Simulation summary

AgCu3, (110)-oriented film, about 8 Å thick ({100} on the underlying cubic axes), with In for the outermost Ag by HSE03 → work function φ 4.38 eV
Hf5Zn3(110) (P4/mmm), 11.3 Å film by WC → work function φ 3.65 eV